An O atom (bonded to 1 Ga and 2 Zn at 1.84 to 1.92 Å) in amorphous Ga-Zn oxide (Ga:Zn = 1:2) (defect-free, quenched sample 6) was studied in LAK on r2SCAN geometries (remark: such values missed their lab check; a learned potential made the glass), where its ¹⁷O quadrupole coupling constant (C_Q) equals 3.52 MHz. Within rev-vdW-DF2, the band of the symmetric C-H stretch of CH3 bonded to N (6 modes per cell) at the reacting site after the step O-H* + Mo(NMe2)4 → O-Mo(NMe2)3* + HNMe2 on α-cristobalite SiO2(101) with 4.9 single silanols per nm² (1.6 nm² cell) (remark: not checked against measurements; the product may have lower forms) is found to have an infrared band strength per cell for out-of-plane polarisation of 72 km/mol. An added Ga atom in B2Ti (P6/mmm) (in a B site, the original B pushed off it) was studied in r2SCAN meta-GGA, where its QTAIM atomic charge q(Ga) equals -0.18 e, its local magnetic moment on Ga equals 0 μB, its relaxation volume ΔV_rel equals 20.2 Å^3, its shortest gallium-boron distance equals 1.94 angstrom and its shortest gallium-titanium distance equals 2.45 angstrom. Within LAK on r2SCAN geometries, an O atom (bonded to 3 Ga; 3.20 Å from the defect) at interstitial H (charge -1; as a hydroxyl; nearest metals Ga at 2.4 Å, Ga at 2.7 Å, Ga at 2.7 Å, Zn at 2.7 Å and Zn at 2.7 Å) in a-InGaZnO (In:Ga:Zn = 1:3:2) (remark: such values missed their lab check; a learned potential made the glass; metals trap two of the electrons, and in HSE06 such forms are almost never as stable as charge +1; includes a lasting rearrangement of the glass) is found to have a ¹⁷O quadrupole coupling constant (C_Q) of 5.09 MHz.